Simulation summary

Task: estimate the HSE06, as a correction to r2SCAN+rVV10 result for the (10-12) surface plane of Ac2MgSiN4 [P3121].
Answer: HSE06 ionization potential of the most stable surface 3.83 eV and depth of the HSE06 conduction band minimum below the vacuum level 0.77 eV